Computed values

Q: What does DFT (HSE06) give for grattarolaite (Fe$_3$O$_3$(PO$_4$)) (R3m)?
A: The bandgap of the HSE06 calculation used as input to G0W0 is 3.81 eV.

Task: estimate the DFT (HSE06) result for SrVO$_3$ (P4/mbm).
Answer: bandgap of the HSE06 calculation used as input to G0W0 1.52 eV

Q: What does DFT (HSE06) give for Fe$_9$O$_{10}$ (P$\bar{1}$) (start: HSE06)?
A: The bandgap of the HSE06 calculation used as input to G0W0 is 1.72 eV.

Q: What does DFT (HSE06) give for MgZnNiMnTi$_4$O$_{12}$ (P1)?
A: The bandgap of the HSE06 calculation used as input to G0W0 is 3.41 eV.

Task: estimate the DFT (HSE06) result for MnBO$_3$ (C2/c).
Answer: bandgap of the HSE06 calculation used as input to G0W0 1.93 eV

Q: What does DFT (HSE06) give for CaTi2O4-type Fe$_3$O$_4$?
A: The bandgap of the HSE06 calculation used as input to G0W0 is 1.61 eV.

Q: What does DFT (HSE06) give for TiVO$_4$ (P2/c) (start: HSE06)?
A: The bandgap of the HSE06 calculation used as input to G0W0 is 1.75 eV.

Q: What does DFT (HSE06) give for Zn$_2$Fe$_3$CrO$_8$ (R$\bar{3}$m)?
A: The bandgap of the HSE06 calculation used as input to G0W0 is 2.85 eV.